DFT results

Pd6Zn2B in Fm-3m was studied in DFT-r2SCAN, where its cell volume per atom equals 14.0 A^3/atom. rhombohedral Zn9Mg34Nd3Ca9Li3 in No. 160 was studied in DFT-r2SCAN, where its cell volume per atom equals 23.6 A^3/atom. tetragonal AuPdY in No. 107 was studied in DFT-r2SCAN, where its cell volume per atom equals 20.0 A^3/atom. Within DFT-r2SCAN, Hf5Si3N in P63/mcm is found to have a cell volume per atom of 16.2 A^3/atom. Within r2SCAN+rVV10, GaOF in Pmmn is found to have a cell volume per atom of 10.6 A^3/atom. Within DFT-HSE06, Ba2CaSeO6 in Fm-3m is found to have a cell volume per atom of 13.7 A^3/atom. SiCH2 in P3m1 was studied in DFT-r2SCAN, where its cell volume per atom equals 10.5 A^3/atom. Within r2SCAN+U, monoclinic Rh2Ni3O6 in No. 12 is found to have a cell volume per atom of 10.2 A^3/atom.